Computed values

monoclinic CsRbTl2I4 (space group P2/m, monoclinic), neutral Tl vacancy defect (site 2 of 2), relative to the pure elements, supercell of 32 atoms
functional: DFT-PBEsol
E_form: 2.0 eV

monoclinic AuNi3In (space group C2/m, monoclinic)
functional: SevenNet-0 (machine-learned potential)
ΔH_f: 0.0 eV/atom

tetragonal Hf2ZrCo3 (space group P4/mmm, tetragonal), (110) slab, 8.8 Å thick
functional: DFT-r2SCAN
remark: doubtful
work function φ: 4.0 eV

hexagonal Hf5Si3 (space group P6_3/mcm, hexagonal), Ga on the Si site, site fraction 1/12
functional: DFT-HSE06
energy of substitution: 0.7 eV

monoclinic Zr4Zn2S (space group C2/m, monoclinic), (100) slab, 4.4 Å thick
functional: DFT-r2SCAN
average nearest-neighbor distance: 2.537 angstrom
height difference between the highest and lowest nuclei in the film: 2.869 angstrom
minimum nearest-neighbour distance: 2.413 angstrom

tetragonal RuCuAl3 (space group I4mm, tetragonal), (110) slab, 8.8 Å thick
functional: DFT-HSE06
work function φ: 4.4 eV

gamma''-FeN
functional: DFT-PBEsol
electronic DOS in a window of about ±0.4 eV centered on the Fermi energy: 0.697 states/eV per atom

Pr2NBi (space group P4/nmm)
functional: DFT-PBEsol
V/N: 24 Å³ per atom

GaBiTe2 (space group R-3m), S substituting for Te, 1 in 14
functional: PET-OMAD-S (machine-learned potential)
energy of substitution: -0.1 eV

YFe6Si6 (space group P6/mmm)
functional: DFT-r2SCAN
lattice parameter a: 4.956 angstrom
c: 7.921 angstrom
ρ_calc: 5.839 g cm⁻³
average nearest-neighbor distance: 2.451 angstrom
minimum nearest-neighbour distance: 2.341 angstrom

rhombohedral BaSb2B2O7 (space group R32, rhombohedral), Hf on the Sb site, site fraction 1/8
functional: DFT-HSE06
remark: doubtful: it includes the strain energy of another functional's geometry
energy of substitution: -2.5 eV

trigonal La3Bi2S (space group P-3m1, trigonal)
functional: HISS
electronic DOS in a window of about ±0.2 eV centered on the Fermi energy: 0.303 states/eV per atom

tetragonal CaAu2GaAl (space group P4/nmm, tetragonal), (100) slab, 6.5 Å thick
functional: r²SCAN+SOC
surface energy per unit area: 1.0 J/m²

Nb6CuAs2 (space group P-62m)
functional: DFT-PBEsol
ΔH_f: -0.3 eV/atom

trigonal InGa4BP6 (space group P3m1, trigonal), neutral Ga on the In site, 48 atoms per supercell
functional: r²SCAN+rVV10
calculated widest DOS gap near the Fermi level E_F: 0.583 eV
calculated ε(lowest unoccupied) − ε(highest occupied): 0.583 eV

monoclinic Sn4GeSSe9 (space group Cm, monoclinic), sheet, 1 monolayer
functional: DFT (LDA)
remark: doubtful: it includes the strain energy of another functional's geometry
ΔH_f: -0.3 eV/atom

SrGaN (space group P4/nmm), (100) surface, 3.8 Å film
functional: HSEsol
calculated E_g (direct): 1.339 eV

SrPb2Se3 (space group C2/m)
functional: HISS
calculated band gap: 1.7 eV

trigonal Hf6N2O (space group P-31m, trigonal), neutral N vacancy defect, 27 atoms per supercell
functional: DFT-PBEsol
electronic DOS in a window of about ±0.4 eV centered on the Fermi energy: 0.603 states/eV per atom

monoclinic Zn2PSb2As (space group Cc, monoclinic)
functional: DFT-HSE06
remark: doubtful: it includes the strain energy of another functional's geometry
ΔH_f: 0.0 eV/atom

Ti3TaMo8 (space group Immm), (001) surface, 4.8 Å film
functional: PET-OMat-S (machine-learned potential)
surface energy per unit area: 3.4 J/m²

triclinic ordered Sn0.4Si0.2Ge0.4 (space group P1, triclinic), neutral native Sn interstitial, 30 atoms per supercell
functional: optB88-vdW
electronic DOS in a window of about ±0.4 eV centered on the Fermi energy: 0.188 states/eV per atom

trigonal RbIrPoO6 (space group P312, trigonal)
functional: DFT (LDA)
highest spin moment of any atom: 0.978 μ_B

Ta2O5 (space group Cmmm), Er substituting for Ta, 1 in 12
functional: DFT-HSE06
remark: doubtful
calculated widest DOS gap near the Fermi level E_F: 2.757 eV
lab value: undoped Ta2O5 (phase not stated): band gap = 3.9 eV

delta-Pd2Al3 (space group P-3m1, trigonal), W on the Al site (6-fold site), 2.38% W-doped
functional: r²SCAN-L
electronic DOS in a window of about ±0.4 eV centered on the Fermi energy: 0.284 states/eV per atom

tetragonal ordered CdSe0.5Te0.5 (space group P4/nmm, tetragonal), (100) slab, 8.3 Å thick
functional: DFT-r2SCAN
surface energy per unit area: 0.1 J/m²

Pt4Ag (space group I4/m)
functional: DFT-PBEsol
electronic DOS in a window of about ±0.4 eV centered on the Fermi energy: 1.147 states/eV per atom
VRH shear modulus G: 58.64 GPa
Young's modulus (Voigt–Reuss–Hill average): 163.0 GPa
elastic constant C11: 303.1 GPa
elastic constant C12: 196.9 GPa
elastic constant C13: 235.3 GPa

HgMg3Te4 (space group Pmm2)
functional: WC
ΔH_f: -0.7 eV/atom

cubic AgAl7 (space group Fm-3m, cubic), Cd on the Ag site, site fraction 1/4
functional: WC
remark: doubtful
electronic DOS in a window of about ±0.4 eV centered on the Fermi energy: 0.346 states/eV per atom

Mg2RuH6 (space group Fm-3m), (111) surface, 11.4 Å film
functional: HSE12
remark: doubtful: it includes the strain energy of another functional's geometry
surface energy per unit area: 0.5 J/m²

tetragonal Zr2MoGe2 (space group P4/mbm, tetragonal)
functional: LAK
electronic DOS in a window of about ±0.4 eV centered on the Fermi energy: 0.328 states/eV per atom

monoclinic Hf2TiC2 (space group C2/m, monoclinic), (001) slab, 17.6 Å thick
functional: PET-OMat-S (machine-learned potential)
surface energy per unit area: 1.8 J/m²